Within RPBE, Th at the Σ5 (001) twist grain boundary in fcc Ir (one impurity atom per 0.74 nm²) (remark: only its sign in r2SCAN was checked against measurements) is found to have a Rice-Wang ΔW_sep per solute, most favorable free-surface site on either side of the fracture (< 0 embrittling) of -2.51 eV. Cl at the Σ5 (210)[001] symmetric tilt grain boundary in bcc Mo (one solute atom per 0.89 nm²) was studied in PBEsol (remark: only its sign in r2SCAN was checked against measurements), where its change in ideal work of separation per segregant atom, Rice-Wang thermodynamic model, segregant remaining at its as-fractured site (negative if embrittling) equals -3.55 eV. N at the Ru/TiN coincidence phase boundary, (0001) plane of Ru against the Ti-terminated (111) plane of TiN (1 solute per 1.01 nm², 16:13 surface unit cell match, twist angle 13.9°, TiN strain 0.3% and 0.3%) was studied in RPBE (remark: the same calculation in r2SCAN missed its lab check; an idealized interface, with no sites tried inside the TiN; the conductor would break within itself first), where its effect of solute on work of separation, per solute atom, Rice-Wang (positive = cohesion-enhancing, negative = embrittling), TiN-side fracture surface carrying the solute equals -1.59 eV. N at the Rh(111)/Ti(0001) coincidence interface (one solute per 1.00 nm² of interface, lattice-matched at 16:13 surface cells with a 13.9° twist, mismatch strain of 1.6% and 1.6% taken up by Ti) was studied in RPBE (remark: the same calculation in r2SCAN missed its lab check; an idealized interface, with no sites tried inside the Ti; a lower, rearranged form isn't counted; the conductor would break within itself first), where its Δ(2γ_int) per solute atom in the Rice-Wang model, solute on the Rh fracture surface (negative = embrittling) equals 1.32 eV. Within RPBE, Cl segregant at the N-terminated Cu(111)/WC-type TaN(0001) coincidence interface (1 solute per 0.66 nm², 4:3 surface unit cell match, twist angle 30°, TaN strain -0.6% and -0.6%) (remark: the same calculation in r2SCAN missed its lab check; an idealized interface, with no sites tried inside the TaN; the fracture surfaces are metastable) is found to have a Δ(2γ_int) per solute atom in the Rice-Wang model, solute on the Cu fracture surface (negative = embrittling) of -2.99 eV. Within r2SCAN, S on the Si site at the (103)[010] symmetric tilt grain boundary in C11b MoSi2 (one impurity atom per 0.99 nm²) (remark: not checked against measurements) is found to have a Rice-Wang ΔW_sep per solute, most favorable free-surface site on either side of the fracture (< 0 embrittling) of -2.62 eV, a change in work of separation per unit area (solute at its most stable site on either fracture surface) of -0.42 J m-2 and an E_seg^FS (substitutional in bulk MoSi2 → lowest-energy site on either fracture surface, negative = bound) of -3.04 eV. Ni at the Σ9 (221)[1-10] symmetric tilt grain boundary in fcc Cu (one solute atom per 0.77 nm²) was studied in PBEsol (remark: only its sign in r2SCAN was checked against measurements), where its Rice-Wang ΔW_sep per solute, most favorable free-surface site on either side of the fracture (< 0 embrittling) equals 0.03 eV. Within PBEsol, S substituting for Si at the Σ9 (221)[1-10] symmetric tilt grain boundary in fluorite CoSi2 (one impurity atom per 1.27 nm²) (remark: not checked against measurements) is found to have a Rice-Wang ΔW_sep per solute, most favorable free-surface site on either side of the fracture (< 0 embrittling) of -1.09 eV.